Simulation summary

an extra W atom in amorphous Al3O3N, charge +3, mean over cells by r2SCAN (remark: not checked against measurements; a learned potential made the glass; an electronic state is unsure) → energy barrier to migrate 10 Å from the most stable site 5.14 eV